Computed values

Q: What does PBEsol on HSE06 geometries give for an aluminum–nitrogen divacancy in wurtzite AlN (charge +3, spin 3/2, about Cs symmetry) (remark: a state with opposed spins is lower; the ground state is unsure)?
A: The net spin on all the Al atoms is 0.08 electrons and the net spin on all the N atoms is 2.92 electrons.

Task: estimate the r2SCAN on HSE06 geometries result for a vacant Al site in θ-Al2O3 (charge +2, spin 3/2, on the Al site with 4 O at a mean 1.77 Å, about C1 symmetry) (remark: a lower, rearranged state exists; the state is in doubt; the ground state is unsure).
Answer: net spin on all the Al atoms -0.04 electrons and net spin on all the O atoms 3.04 electrons

Task: estimate the r2SCAN on HSE06 geometries result for a substitutional Al impurity complexed with a substitutional N impurity in diamond cubic Si (charge -1, spin 1/2, about Cs symmetry).
Answer: net spin on all the Al atoms 0.01 electrons, net spin on all the N atoms 0.08 electrons and net spin on all the Si atoms 0.91 electrons

Q: What does r2SCAN on HSE06 geometries give for Zn-site Al complexed with a vacant In site in GaInO4Zn [P2/m, #10] (Ga and Zn ordered in rows, charge -1, spin 1/2, on the In site with 6 O at a mean 2.19 Å, about Cs symmetry)?
A: The net spin on all the Al atoms is 0.00 electrons, the net spin on all the Ga atoms is 0.00 electrons, the net spin on all the In atoms is -0.01 electrons, the net spin on all the O atoms is 0.99 electrons and the net spin on all the Zn atoms is 0.03 electrons.

Task: estimate the DD-PBE0 on HSE06 geometries result for Si-site Al complexed with O in an interstitial position in 4H-CSi (4H polytype, charge 0, spin 1/2, on the quasi-cubic site of Si, about Cs symmetry).
Answer: net spin on all the Al atoms 0.02 electrons, net spin on all the C atoms 0.83 electrons, net spin on all the O atoms 0.08 electrons and net spin on all the Si atoms 0.07 electrons

Task: estimate the hybrid DFT (HSE06) result for Ga-site Al complexed with a vacant Ga site in wurtzite GaN [P63mc, #186] (charge -1, spin 1, about C1 symmetry).
Answer: net spin on all the Al atoms 0.00 electrons, net spin on all the Ga atoms -0.03 electrons and net spin on all the N atoms 2.03 electrons

Q: What does r2SCAN on HSE06 geometries give for Si-site Al complexed with H in an interstitial position in sinoite (N2OSi2) (charge +1, spin 1/2, about C1 symmetry)?
A: The net spin on all the Al atoms is -0.01 electrons, the net spin on all the H atoms is 0.00 electrons, the net spin on all the N atoms is 0.91 electrons, the net spin on all the O atoms is 0.11 electrons and the net spin on all the Si atoms is -0.02 electrons.